Simulation summary

- InN, (110) slab, t ≈ 8 Å, outermost In atoms replaced with Ti: PBEsol net magnetic moment 0.09 μB/atom